Computed values

We ran HSE06 on r2SCAN+rVV10 geometries on tetragonal (P42/nmc) Hf0.5Zr0.5O2 with Sc on 6.25% of the cation sites and compensating vacancies on 1.56% of the O sites (clamped to the polar phase's (001) plane at -2% biaxial strain, in its own lowest orientation, one quasi-random Hf15Zr15Sc2O63 cell) (remark: not checked against measurements) and found that its theoretical band gap (counting any defect levels) is 5.65 eV.